1. HgCuSI [Pna2$_{1}$], (010) slab, 12.5 Å film: hybrid DFT (HSE06) E$_{vac}$ − E$_{CBM}$ 3.98 eV
2. ordered Ba$_{0.5}$Sr$_{0.5}$Te [P4/mmm], (110) slab, 13.6 Å film: DFT (r2SCAN) E$_{vac}$ − E$_{CBM}$ 2.42 eV
3. ordered PbS$_{0.75}$Se$_{0.25}$ [Pmmn], (100) slab, 8.4 Å film: WC E$_{vac}$ − E$_{CBM}$ 3.22 eV
4. NaTlO2 [I41/amd], (101) surface, 8.5 Å film: GAM E$_{vac}$ − E$_{CBM}$ 3.54 eV
5. PtNa$_{2}$Te$_{2}$ [Cmc2$_{1}$], (010) slab, 11.4 Å film: hybrid DFT (HSE06) E$_{vac}$ − E$_{CBM}$ 3.66 eV
6. Zn$_{2}$SrCs$_{2}$S$_{4}$ [C2/m], (010) slab, 8.1 Å film: DFT (r2SCAN) E$_{vac}$ − E$_{CBM}$ 2.10 eV
7. CuF$_{3}$ (copper trifluoride), bromine replacing fluorine in a sheet, 1 in 24: hybrid DFT (HSE06) (remark: doubtful) E$_{vac}$ − E$_{CBM}$ 8.14 eV
8. Zn$_{2}$HgCdTe$_{4}$ [Cm], (010) slab, 4.4 Å film: HSE12 E$_{vac}$ − E$_{CBM}$ 2.89 eV